* Nb-Mo-Co compound Nb2MoCo in P4/mmm, +3.6% uniaxial deformation along [001], cell otherwise fixed: r²SCAN lowest zone-center optical phonon frequency (negative if imaginary) 101.5 1/cm
* InAlBP3 in P3m1, constrained to the InAlBAs3 lattice: r²SCAN lowest zone-center optical phonon frequency (negative if imaginary) 76.40 1/cm
* HfTaGe (hafnium tantalum germanide) in Fmmm: HSE ΔEf -0.58 eV/atom
* Y-Au-Al compound YAu2Al in Fm-3m: r²SCAN mean atomic volume 19.6 Å3/atom
* Al3N2P in I-4m2: PET-OMAD-S (machine-learned potential) Hill shear modulus 67.36 GPa, VRH Young's modulus 174.7 GPa, elastic constant C11 226.1 GPa, elastic constant C12 83.57 GPa, elastic constant C13 119.3 GPa, elastic constant C33 192.6 GPa
* MoNiGa in I4mm, on the lattice of TaNiGa: HSE average DOS within approximately ±0.2 eV of the Fermi level 0.441 states/eV per atom, average vF 5.400 10⁵ m/s
* Ca-Pt-Pd compound Ca2PtPd in P4/mmm: HSE ΔEf -0.82 eV/atom
* ordered In0.75Al0.25P0.75As0.25 in Pmm2: PET-OMat-S (machine-learned potential) lowest zone-center optical phonon frequency (negative if imaginary) 55.01 1/cm
* AuIn2Ag2Sb in R-3m: PET-OMAD-S (machine-learned potential) elastic constant C44 10.03 GPa, Voigt-Reuss-Hill Poisson ratio ν_VRH 0.441, longitudinal sound velocity vl (polycrystalline) 2.921 km s⁻¹, polycrystalline shear wave velocity 0.947 km s⁻¹, Debye temperature ΘD from the average sound velocity 112.8 K
* TiAs2O6F2 in P-3m1: DFT-LDA (remark: doubtful: it relaxed to a cell whose proportions differ from the given one's by over 8%) maximum zone-centre phonon frequency ω_max of the modelled cell 979.9 1/cm
* ordered In0.4Ga0.4Al0.2Sb in R3m: PET-MAD-S 1.6 (machine-learned potential) elastic constant C44 21.06 GPa, Voigt-Reuss-Hill Poisson ratio ν_VRH 0.277, HV (empirical estimate) 3.599 GPa, longitudinal sound velocity vl (polycrystalline) 3.818 km s⁻¹, polycrystalline shear wave velocity 2.120 km s⁻¹, Debye temperature ΘD from the average sound velocity 222.7 K
* LaGaOSeS in P21/m: BEEF-vdW (remark: doubtful) orientationally averaged effective hole mass (harmonic average) 2.231 m0
* CsRbTeF6 in P3: HSE lowest zone-center optical phonon frequency (negative if imaginary) 31.91 1/cm
* Hf2V4CN5 in P3m1: PET-MAD-S 1.6 (machine-learned potential) Hill shear modulus 138.3 GPa, VRH Young's modulus 354.8 GPa, elastic constant C11 429.6 GPa, elastic constant C12 195.0 GPa, elastic constant C13 188.4 GPa, elastic constant C33 440.3 GPa
* Li-Ag-Cu compound Li5AgCu4 in Cmmm: HISS average DOS within approximately ±0.2 eV of the Fermi level 0.260 states/eV per atom
* Zr-Mo-Ir compound Zr3MoIr2 in Cmmm: MS2 average DOS within approximately ±0.2 eV of the Fermi level 0.448 states/eV per atom
* B3N2As in I-4m2, +1.5% axial strain in the [110] direction: GGA-PBEsol lowest zone-center optical phonon frequency (negative if imaginary) 254.4 1/cm, average lattice thermal conductivity at 300 K 99.12 W/m-K, lattice contribution to the thermal conductivity normal to the c axis at 300 K 117.3 W/m-K, isotropic average of the lattice thermal conductivity tensor at 300 K in the absence of isotopic disorder 103.1 W/m-K
* Sc-Ni-In compound ScNi4In in Cmmm: WC computed E_gap 0.00 eV
* TaRu5 in Cmmm: r²SCAN theoretical density 13.32 g/cm3, average nearest-neighbor distance 2.639 Å, unit cell dimension a 3.829 Å, lattice parameter b 11.75 Å, lattice constant c 3.805 Å, average Ru-site bond length (12 nearest neighbors) 2.715 Å
* Co-Ni compound Co4Ni in Immm, (100) in-plane biaxial strain of -1.2%: r²SCAN lowest zone-center optical phonon frequency (negative if imaginary) 126.1 1/cm
* Au-Ag compound Au3Ag4 in Immm: EAM (force field) (remark: without LO-TO splitting) maximum zone-center phonon frequency (no LO-TO splitting) 163 1/cm
* ordered Mg1.5Zn0.5TiO4 in R-3m: HLE17 computed smallest direct gap 4.001 eV
* Hf2GaC (hafnium gallium carbide) in R-3m, +1.5% axial strain in the [11-20] direction: WC average DOS within approximately ±0.2 eV of the Fermi level 0.291 states/eV per atom, average vF 6.208 10⁵ m/s
* SrAgO2 (strontium silver oxide) in C2/m, +2.4% uniaxial deformation along [001], cell otherwise fixed: r2SCAN+D3(BJ) E_strain 3.386 meV atom⁻¹, σ (uniaxial, tension positive) 2.924 GPa
* Li-Cd compound Li5Cd4 in P-3m1: HSE average DOS within approximately ±0.2 eV of the Fermi level 0.330 states/eV per atom
* AgCuTlInS4 in I-4: DFT-LDA Hill shear modulus 20.36 GPa, VRH Young's modulus 55.74 GPa, elastic constant C11 86.93 GPa, elastic constant C12 64.18 GPa, elastic constant C13 62.72 GPa, elastic constant C33 85.30 GPa
* Nb2VN3 (niobium vanadium nitride) in Amm2: SevenNet-0 (machine-learned potential) ΔEf -0.91 eV/atom
* Cu2Al2S3Te in C2: mBJ orientationally averaged effective hole mass (harmonic average) 0.814 m0
* SrMgO2 (strontium magnesium oxide) in P3121: GGA-PBEsol me* 0.38 m0
* Rh-Cu compound RhCu3 in Pmm2: GGA-PBEsol longitudinal sound velocity vl (polycrystalline) 5.109 km s⁻¹, polycrystalline shear wave velocity 2.284 km s⁻¹, Debye temperature ΘD from the average sound velocity 334.6 K
* ordered AlP0.25As0.75 in Pmm2: r2SCAN+D3(BJ) ΔEf -0.63 eV/atom
* Sr3OSe2 in P-3m1: HSE ΔEf -2.29 eV/atom